Compound	Symmetry	Method	Effective mass of electrons [m_e]
Bi2Se4Cl7	P-1	r2SCAN+rVV10	3.60